Ge₂Sb₂Se₂Te₃ in Cm, (001) biaxial strain, ε = -2.4%; PBEsol; strain energy 12.13 meV atom⁻¹; average in-plane stress (tensile positive) -2.930 GPa
Sn₂Zn₃As₂O₂ in I4/mmm; PBE; calculated bandgap energy 0.00 eV